Simulation summary

| crystal | symmetry | functional | remark | result |
|---|---|---|---|---|
| Ag1 Al1 Te2 | Pmn2<sub>1</sub> | MS1 | - | energy of formation -0.33 eV/atom |
| Co1 Fe3 Sn8 | P422 | DFT-r2SCAN | not the ground state | calculated band gap 0.00 eV |